Crystal & Space group & System & Method & Remark & Result \\
\hline
Cs2FeF5 & P4/mmm & - & r2SCAN+rVV10 & - & energy of formation -2.93 eV per atom \\
S2 Se4 Ta1 W2 & P3m1, no. 156 & - & SCAN & - & density of states within about 0.2 eV of the Fermi level 0.436 states/eV per atom \\
Rh1 Ti3 W2 & I4/mmm, no. 139 & I4/mmm-type order, 67% pairs of dissimilar atoms & GGA-PBEsol & - & density of states within about 0.4 eV of the Fermi level 0.903 states/eV per atom; energy relative to the P4/mmm order 15.87 meV/atom \\
Cr1 Pt4 & P$\bar{1}$, no. 2 & -1.2% biaxial strain parallel to (100) & MGGAC & - & net moment 0.00 μB per atom \\
Ni2VAl & Fm-3m & - & vdW-DF-cx & doubtful: it includes the strain energy of another functional's geometry & energy of formation -0.40 eV per atom \\
Cu12 Sb1 Sn3 & Fmm2, no. 42 & - & PET-MAD-S 1.6 (machine-learned potential) & without LO-TO splitting & top optical phonon 211 cm⁻¹ \\
IF$_{5}$ (iodine pentafluoride) & Cmc2$_{1}$, no. 36 & +3% (001) biaxial strain, out-of-plane dimension fixed & HSE06+D3 & - & mean distance to the nearest neighbour 1.863 Å; shortest distance from F to its first shell of neighbours 1.817 Å; longest distance from F to its first shell of neighbours 1.911 Å \\
AgBiF4 & Pmn21 & - & GGA-PBEsol & doubtful & hole mass (harmonic mean over directions) 5.351 m_e \\